Zr3Tc2Ag (P4/mmm) by r2SCAN+rVV10 → shear modulus μ 55 GPa, Young modulus 146 GPa
B2 SrO by r2SCAN+rVV10 → shear modulus μ 38 GPa, Young modulus 102 GPa; vs measured: SrO (cubic, Fm-3m): Young's modulus = 143 GPa (293 K, polycrystal average from single-crystal data); SrO (rock salt, Fm-3m): shear modulus = 58.69 GPa (single crystal, 298 K, Hill average from single-crystal constants, ultrasonic pulse)